MS-B86bl gives rhombohedral GdInS₂ (R3̄m) a mean atomic volume of 26.8 Å³/atom.
HSE06+D3 predicts that tetragonal PbI₄ (I4̄2m) has a mean atomic volume of 50.9 Å³/atom.